First-principles data

With B3PW91, we obtain for RbAlAs (space group C2/m) a calculated E_gap of 1.40 eV.
Calculations on GePoS (space group No. 11) with LDA yield a calculated E_gap of 0.00 eV.
With PBEsol, we obtain for MgAu2Al (space group P63/mmc) an average volume per atom of 17.8 A^3/atom.
Calculations on a 2D sheet of SiP (bilayer, parallel stacking, P over P) with r2SCAN+D3(BJ) yield an EA of 4.54 eV.
Calculations on Ca2Eu2As2O (space group No. 139) (SL with (m, n) = (1, 1)) with HSE06 yield an E_f of -1.86 eV/atom.
Calculations on TiV2MoN2 (space group No. 44) with PET-OMAD-S (machine-learned potential) yield a shear modulus (VRH average) of 69.87 GPa, a Young's modulus E in the Hill approximation of 184.3 GPa, a Poisson's ratio (Hill) of 0.319, a vL (polycrystal) of 6.214 km/s, a transverse elastic wave velocity in the polycrystal of 3.204 km/s and a ΘD (elastic) of 478.4 K.
Calculations on Ba2Ca2Mg3Cd (space group Cmm2) (2 + 2 superlattice) with PBEsol yield an E_f of -0.12 eV/atom.
Calculations on Sc4Ir2CoNi (space group No. 166) (SL with (m, n) = (1, 1)) with HSE06 yield an E_f of -0.80 eV/atom.
With optB88-vdW, we obtain for TiRu2 (space group Cmmm) (remark: doubtful: it includes the strain energy of another functional's geometry) an E_f of -0.29 eV/atom.
Calculations on LiCuSiS3 (space group P1) (1 + 1 superlattice) with r2SCAN (remark: doubtful) yield an average electron effective mass of 0.32 m_e.
With r2SCAN+rVV10, we obtain for LiCoIrSi (space group No. 166) (SL with (m, n) = (2, 2)) an E_f of -0.50 eV/atom.
When AlAs (F-43m) is measured, the formation enthalpy is -27.8 kcal/mol (298 K). Calculations on B8 AlAs with HSE06 yield an E_f of -0.33 eV/atom.
With AM05, we obtain for MoWCr2Ni2 (space group Pmma) (2 + 2 superlattice) a calculated E_gap of 0.00 eV.
Calculations on ZrTiGe (space group No. 129) with r2SCAN yield an average volume per atom of 18.1 A^3/atom.
With MACE-MPA-0 (machine-learned potential), we obtain for KNaNb2O6 (space group P4mm) (2 + 2 superlattice) an average volume per atom of 13.5 A^3/atom.
With PET-MAD-S 1.6+D3(BJ) (machine-learned potential), we obtain for a 2D sheet of Te2As2S (bilayer, 180° twist, Te on top of S) a bilayer E_bind per unit area of 0.341 J/m².